DFT-r2SCAN gives He at a vacancy trap on the Ti sublattice of orthorhombic Si2Ti [Cmcm] (He next to 10 Si) an energy quantum of the softest of the three localised helium vibrations with the host held fixed of 64 meV, an energy quantum of the second-highest of the three localised helium vibrations with the host held fixed of 65 meV and a highest He vibrational frequency ħω in the rigid-lattice approximation of 67 meV.